First-principles data

Crystal; System; Theory; Remark; Frequency of the soft mode polarized along b [cm^-1]; b-axis soft-mode contribution normalized to the b-axis ionic dielectric constant
Zr-alloyed SrTiO3 perovskite with 1 Zr on the Ti sublattice per 4 formula units; (111)-oriented P1 film, misfit strain um = +2%, pseudocubic lattice vectors ordered a ≤ b ≤ c; DFT-LDA; "the same calculation in r2SCAN+rVV10 missed its lab check; for one orientation of the dopants; the cell is polar, so this may be a frozen ferroelectric's response; r2SCAN+rVV10 missed a lab check of how strain shifts anatase's soft mode; omits the quantum motion that keeps real SrTiO3 non-polar"; 94; 0.10